DFT results

When Pt2Mo3Ta3 [R32] is calculated with PBEsol, the density of states within about 0.4 eV of the Fermi energy is 1.004 states/eV per atom, the G_VRH is 108.7 GPa, the Hill-averaged Young's modulus is 286.8 GPa, the maximum zone-centre vibrational frequency of the computational cell is 270.7 cm⁻¹, the isotropic Poisson ratio (VRH) is 0.319 and the longitudinal sound velocity v_l (polycrystalline) is 5.093 km/s. We ran WC on CrMn2Ru [Fm-3m] (remark: doubtful) and found that its total magnetic moment per atom is 1.0 Bohr magnetons per atom. We ran HSE06 on Zr2VAl3 [R-3m] (-2.4% uniaxial strain along [0001]) and found that its theoretical band gap is 0.0 eV. We ran PBEsol+D3(BJ) on Cd6SeTe5 [R3] and found that its theoretical band gap is 0.5 eV. When Zn2AuZr [F-43m] is calculated with LDA, the ΔH_f is -0.4 eV/atom. We ran HSE06 on Al2BP3 [P3m1] (+3% uniaxial strain along [0001]) and found that its theoretical E_g^dir is 2.191 eV. When laitakarite (Bi4Se3) [R-3m] (-3% uniaxial strain along [1-100]) is calculated with r2SCAN+D3(BJ), the strain energy is 3.814 meV/atom and the uniaxial stress (tension positive) is -1.206 GPa. When MnCs2Cl5Br [I4mm] is calculated with r2SCAN (remark: doubtful), the directional harmonic mean hole mass ⟨1/m_h*⟩⁻¹ is 1.600 mₑ. When IrKCs2O6 [Fm-3m] is calculated with BLYP, the theoretical E_g^dir is 0.666 eV. When TiHfN2S [I4mm] (+0.5% biaxial strain in the (001) plane) is calculated with LC-ωPBE+SOC, the atomic volume is 18 A^3/atom. When SrMgAg2In2 [P-3m1] (+4.5% shear strain between [1-100] and [0001]) is calculated with r2SCAN+SOC, the density of states within about 0.2 eV of the Fermi energy is 0.395 states/eV per atom, the strain energy is 2.666 meV/atom and the tangential stress is 0.785 GPa. When Rb2TiCl4Br2 [I4/m] (on the lattice of Rb2ZrCl4Br2) is calculated with PET-OMat-S+D3(BJ) (machine-learned potential) (remark: without LO-TO splitting), the top zone-centre optical mode is 324 cm⁻¹.